{"compound": "NbO₈Si₂Zr", "space_group": "I4̄m2, No. 119", "system": "under biaxial strain of -1.5% in the (110) plane", "method": "PBEsol", "energy relative to the unstrained structure [meV per atom]": 4.860, "mean in-plane stress σ∥ (positive = tensile) [GPa]": -4.703}
{"compound": "W₂Ag intermetallic", "space_group": "Fmmm, No. 69", "system": "+1.5% axial strain along [100] at fixed cross-section", "method": "EAM (force field)", "energy relative to the unstrained structure [meV per atom]": 4.122, "uniaxial stress (tension positive) [GPa]": 5.204}